Formula, System, Method, Remark, Result
SiHOC(CH3)(CHC(CH3)(O))* → SiH* + acac* on Rh(111), acac: acetylacetonate, RPBE//rev-vdW-DF2, the saddle has no imaginary mode on a rigid slab, activation barrier from the adsorbed reactant 0.70 eV
MoO2I2* → MoO2I* + I* on Mo(110), -, optB88-vdW//rev-vdW-DF2, the same calculation in rev-vdW-DF2 missed its lab check; it probably has a faster way to split, activation barrier from the adsorbed reactant 0.29 eV; energy of the transition state relative to the gas-phase reactant -5.85 eV
CH3NH* → CH2NH* + H* on the N-terminated ε-TaN(10-11) surface, -, rev-vdW-DF2, this method missed its lab check, activation barrier from the adsorbed reactant 0.95 eV
reaction RuO(dmbd)* → Ru(dmbd)* + O* on Ru(0001), "dmbd: 2,3-dimethylbutadiene", r2SCAN+rVV10//rev-vdW-DF2, the same calculation in rev-vdW-DF2 missed its lab check, activation barrier from the adsorbed reactant 0.14 eV
CH3CH(CH3)OH* → CH3CH(CH3)O* + H* on Cu(111), -, rev-vdW-DF2, this method missed its lab check, activation barrier from the adsorbed reactant 1.09 eV; energy of the transition state relative to the gas-phase reactant 0.55 eV
CH3CHCH2* → CH3CHCH* + H* on Ir(111), -, rev-vdW-DF2, this method missed its lab check, activation barrier from the adsorbed reactant 0.25 eV; energy of the transition state relative to the gas-phase reactant -1.11 eV
SiIN(C(CH3)(NCH3))(CH3)* → Me-amd* + SiI* on the Co/Si-terminated CoSi(100) surface, "Me-amd: N,N'-dimethylacetamidinate", optB88-vdW//rev-vdW-DF2, "the same calculation in rev-vdW-DF2 missed its lab check; an adsorbate has partly split; close to its periodic image, so may depend on the cell's size", activation barrier from the adsorbed reactant 0.07 eV
the reaction SiI3* → SiI2* + I* on Si-terminated C54-TiSi2(111), -, RPBE//rev-vdW-DF2, -, activation barrier from the adsorbed reactant 0.02 eV
decomposition of surface-bound SiCl2SiCl3 to surface-bound SiCl3 and SiCl2 on silicon-terminated Mo3Si(110), -, rev-vdW-DF2, this method missed its lab check, activation barrier from the adsorbed reactant 0.37 eV
CH3NH* → CH3* + NH* on Ni-terminated δ-Ni2Si(100) (b < a < c), -, r2SCAN+rVV10//rev-vdW-DF2, the same calculation in rev-vdW-DF2 missed its lab check, activation barrier from the adsorbed reactant 1.70 eV
reaction Al(C2H5)2(Cp)* → Al(C2H5)(Cp)* + C2H5* on Al-terminated Al3Ti(110), -, RPBE//rev-vdW-DF2, "the barrier may be far too high, as the path may not begin at the reactant's lowest pose; the saddle is mainly another motion than the bond's breaking; the reactant is unbound in this method, so this means little", activation barrier from the adsorbed reactant 0.38 eV
the reaction Al(CH2CHCH2)(C2H5)2* → Al(CH2CHCH2)(C2H5)* + C2H5* on Al/Rh-terminated RhAl(110), -, RPBE//rev-vdW-DF2, -, activation barrier from the adsorbed reactant 0.07 eV; energy of the transition state relative to the gas-phase reactant -0.50 eV